DFT results

crystal & space group & functional & plasma frequency [eV] & rms Fermi velocity [×10⁵ m/s] & resistivity times mean free path [×10⁻¹⁶ Ω m²] & lowest plasma frequency [eV] & highest plasma frequency [eV] & resistivity times mean free path along best axis [×10⁻¹⁶ Ω m²] \\
\hline
Ga2PdZr & P4/mmm & DFT-r2SCAN & 5.55 & 6.52 & 10.8 & 5.09 & 5.76 & 10.2 \\
GaIrSnSr & R3m & DFT-r2SCAN & 4.59 & 5.61 & 14.0 & 3.53 & 5.04 & 12.3 \\
BiO4W & Cmcm & r2SCAN+U & 2.71 & 7.06 & 48.1 & 0.47 & 3.62 & 28.0 \\
Ni7Pd3 & C2/m & DFT-r2SCAN & 5.92 & 3.77 & 7.39 & 5.75 & 6.24 & 6.85 \\
Co6Nb3Ta4 & R-3m & DFT-r2SCAN & 2.53 & 1.96 & 16.2 & 2.33 & 2.63 & 15.1 \\
Ca2CdIrN & P4/mmm & DFT-r2SCAN & 4.11 & 7.35 & 21.8 & 3.94 & 4.19 & 21.3 \\
HfRu2Y & P4/mmm & DFT-r2SCAN & 5.75 & 7.66 & 11.8 & 5.61 & 5.82 & 11.5 \\
AsNbZr & Pmmn & DFT-r2SCAN & 3.78 & 4.39 & 16.2 & 3.29 & 4.07 & 14.1 \\
Ba3Pd2Sn4 & C2/m & DFT-r2SCAN & 2.91 & 4.55 & 30.7 & 0.98 & 3.83 & 16.8 \\
AsCoSc & Pnma & DFT-r2SCAN & 1.12 & 1.99 & 90.4 & 0.83 & 1.30 & 71.2 \\
In6Mg5Sr & Cmmm & DFT-r2SCAN & 6.24 & 9.66 & 12.9 & 5.91 & 6.51 & 12.1 \\
CGaMoTa & P-6m2 & DFT-r2SCAN & 4.58 & 5.53 & 13.6 & 2.40 & 5.35 & 10.2 \\